DFT results

[DFT-HSE06] InGa2 (I4/mmm, No. 139), [100] axis strained uniaxially by +3% (remark: doubtful: the k-mesh, or the interpolation on it, may be too coarse): mean density of states in a window of roughly ±0.2 eV centred on EF = 0.322 states/eV per atom, mean Fermi velocity ⟨vF⟩ = 13.18 10⁵ m/s
[DFT-r2SCAN] SrAs (C2/m): density = 4.006 g/cm3, mean NN distance = 2.855 Å, lattice parameter a = 15.65 Å, length of lattice vector b = 4.590 Å, c lattice constant = 7.637 Å, conventional unit-cell parameter β = 100.8 degrees